elementary step Ru(CO)$_2$* + * → Ru(CO)* + CO* on Ru(0001) | optB88-vdW//rev-vdW-DF2 (remark: this method puts whole depositions too far uphill) | reaction energy (each species adsorbed separately) 0.07 eV
elementary step CHNH$_2$* + * → NH$_2$* + CH* on Mo(111) | rev-vdW-DF2 (remark: not checked against measurements) | reaction energy (each species adsorbed separately) -1.27 eV